SrSnS2 [Pmn21], (010) surface, 11.8 Å film
functional: HSE12
ionization energy: 3.02 eV

scandium chromium aluminum sulfide ScCr2AlS6 [No. 146], neutral antisite aluminum on the chromium sublattice (AlCr) (site 2 of 2), supercell of 30 atoms
functional: rSCAN
net spin moment of the cell: 15 μB
largest spin moment on one atom: 3.030 μB

Mg2Si [Pnma]
functional: HSE06
density of states within about 0.4 eV of the Fermi level: 0.131 states/eV per atom

LiLuTe2 [R-3m]
functional: PBEsol
elastic Debye temperature: 207.2 K

silver zinc indium telluride AgZnInTe3 [No. 8], (010)-oriented surface, 8.9-Å-thick slab
functional: HSE06
surface energy: 0.23 J/m2

Al4InGaN2As4 [Cm]
functional: r2SCAN
density of states within about 0.4 eV of the Fermi level: 0.103 states/eV per atom

Er [P63/mmc], (0001) surface, 8.6 Å film
functional: r2SCAN
remark: doubtful
work function: 3.57 eV
lab value: Er (A3 (hcp), P63/mmc): work function 3.12 eV (thermionic)

SrSbAsO6 [No. 149], neutral oxygen vacancy (VO), 27-atom supercell, referenced to the pure elements
functional: HSE06
formation energy: 3.46 eV